First-principles data

## OV⁰ in 3C-SiC with back C at (−1, −1, 0)% strain
r²SCAN with broken-symmetry determinants results
triplet-to-singlet excitation energy: 0.12 eV